DFT results

GaIn₂Al₃Se₆, free-standing 2D crystal | PET-MAD-S 1.6 (machine-learned potential) | formation energy from the elements: -0.8 eV atom⁻¹